First-principles data

We ran r²SCAN on Sn-doped Σ9 (114)[11̄0] symmetric tilt grain boundary in bcc Mo (substituting on the most compressed Mo site, one solute atom per 0.84 nm²) (remark: this method missed its lab check) and found that its segregation energy from a substitutional site in bulk Mo (negative if bound) is -0.43 eV.